Calculations on rhombohedral Hf6WO6N6 [R-3] with r2SCAN yield an energy above competing phases of 71 meV/atom. Calculations on monoclinic Sr3SnI2 [C2/m] with r2SCAN+rVV10 yield an energy above competing phases of 22 meV/atom. With r2SCAN+rVV10, we obtain for tetragonal YTe2 [P4/nmm] (remark: with spin-orbit coupling) an energy above competing phases of 41 meV/atom. Calculations on orthorhombic MgInAlS4 [Imma] with r2SCAN+rVV10 yield an energy above competing phases of 31 meV/atom. With r2SCAN, we obtain for monoclinic TmTa5B12 [P2/m] an energy above competing phases of 51 meV/atom and a states at Fermi level of 0.25 per eV per atom. With r2SCAN, we obtain for trigonal calcium metaniobate (CaNb2O6) [P-3] an energy above competing phases of 36 meV/atom. With r2SCAN+U, we obtain for tetragonal Mg15CoO16 [P4/mmm] an energy above competing phases of 1 meV/atom. Calculations on tetragonal Li5AgIn4Al2Te12 [I-4] with r2SCAN yield an energy above competing phases of 0 meV/atom.